First-principles data

Compound	Space group	Case	Theory	CBM depth below vacuum [eV]
SnHfO₃	R-3	two-dimensional crystal, thickness of 2 layers	r2SCAN+rVV10	2.5
TiSnO4	Pmn21	(100) surface, 7.7 Å film	PBEsol+U	4.5
As₂Te₃	C2/m	two-dimensional crystal, thickness of 2 layers	optB88-vdW	4.2
Sb₂Se₂Te	R-3m	two-dimensional crystal, 1 ML	LDA	4.9